First-principles data

compound, system, method, remark, result
germanium (Ge), "As–Ga complex (As_Ge–Ga_Ge), at the measured lattice, charge 0, atom: As with 3 Ge at 2.48 Å and 1 Ga at 2.50 Å, part of the defect", r2SCAN ΔSCF, such values missed their lab check; one k-point can split like atoms by about 0.3 eV, As 3d core-level shift with respect to As_Ge in the +1 charge state -0.47 eV; initial-state contribution to the As 3d core-level shift relative to substitutional As on the Ge site in charge state +1 -0.52 eV; final-state component of the As 3d CLS (vs. As_Ge with q = +1) 0.05 eV
"In-Ga-Zn oxide (amorphous, 1:3:6 metal atomic ratio)", "13 O atoms (those within 4 Å of the defect) at an O vacancy (charge +2; the missing O was bonded to 1 In and 3 Zn; nearest metals Zn at 2.2 Å, In at 2.4 Å, Zn at 2.8 Å, Ga at 3.0 Å and Zn at 3.0 Å)", r²SCAN, "not checked against measurements; a learned potential made the glass; without the cell's charged background, about 0.2 eV higher per unit of positive charge", "mean O 1s binding energy shift in the initial-state approximation, relative to the same atoms without the defect 0.14 eV"
an O vacancy holding two H in amorphous Ga-Zn oxide (Ga:Zn = 2:1), "mean over sites, Fermi level at the conduction band minimum, against ½O2 and ½H2", HSE06 (relaxed in HSE06), a learned potential made the glass; not checked against measurements, "defect formation energy, q = +2 4.32 eV; defect formation energy, q = 0 4.14 eV"
gaseous YCl2(SMe)⁻, "doublet, anion of: dichloro(methanethiolato)yttrium", ωB97X-D3(BJ), -, center-to-ligand Y-Cl separation 2.508 Å; distance between the yttrium and sulfur atoms 2.570 Å; ∠Cl–Y–Cl 115 degrees; minimum Cl-Y-S angle 110 degrees; widest Cl–Y–S angle 114 degrees